Calculated properties

Al4CO4 (aluminum tetraoxycarbide) [Cmc21] | DFT (PBEsol) (remark: doubtful) | hole effective mass (harmonic mean over directions): 5.266 m_e
SnMg3Se2Te2 [R3m], (11-20) biaxial strain, ε = +1.2% | r2SCAN meta-GGA | hole effective mass (harmonic mean over directions): 0.507 m_e | strain energy per atom: 2.210 meV per atom | mean in-plane stress σ_∥ (positive = tensile): 1.178 GPa
Cs4Pd2Te3Se [C2/m], Cm order with 0% unlike pairs | optPBE-vdW | hole effective mass (harmonic mean over directions): 1.965 m_e
PbHgS2 [P-4m2] | DFT-LDA (remark: doubtful) | hole effective mass (harmonic mean over directions): 0.702 m_e
Na6AsPS8 [Pm], -1% strain applied along the [001] axis | vdW-DF-cx (remark: doubtful) | hole effective mass (harmonic mean over directions): 2.742 m_e
Mg2HgZn2Te5 [R3m] | AK13 | hole effective mass (harmonic mean over directions): 0.397 m_e
AgScSe2 [P-421m] | r2SCAN meta-GGA | hole effective mass (harmonic mean over directions): 0.486 m_e
Rb2CaMgAs2 [P-4m2] | mBJ (remark: doubtful) | hole effective mass (harmonic mean over directions): 2.386 m_e
Cd3BeS4 [I-42m], +2% strain applied along the [110] axis | r2SCAN meta-GGA | hole effective mass (harmonic mean over directions): 0.448 m_e | strain energy per atom: 1.728 meV per atom | uniaxial stress (tension positive): 1.331 GPa
rocksalt quicklime [Fm-3m], (110) biaxial strain, ε = -1.2% | rVV10 | hole effective mass (harmonic mean over directions): 0.876 m_e | strain energy per atom: 3.088 meV per atom | mean in-plane stress σ_∥ (positive = tensile): -2.984 GPa
B5PAs2Sb2 [Imm2] | r2SCAN meta-GGA | hole effective mass (harmonic mean over directions): 0.221 m_e
In3Al2P3As2 [R3m], at 4 GPa | r2SCAN meta-GGA | hole effective mass (harmonic mean over directions): 0.250 m_e
Ba2AgLiTe2F2 [P-4m2] | LMBJ | hole effective mass (harmonic mean over directions): 0.690 m_e
Hg2Cd3S5 [Imm2], (001) biaxial strain, ε = -0.75% | r2SCAN meta-GGA | hole effective mass (harmonic mean over directions): 0.238 m_e | strain energy per atom: 0.462 meV per atom | mean in-plane stress σ_∥ (positive = tensile): -0.330 GPa
AsOF [P21] | rVV10 | hole effective mass (harmonic mean over directions): 1.788 m_e
Mg2Pb2SSe3 [P4mm] | SG4 | hole effective mass (harmonic mean over directions): 0.336 m_e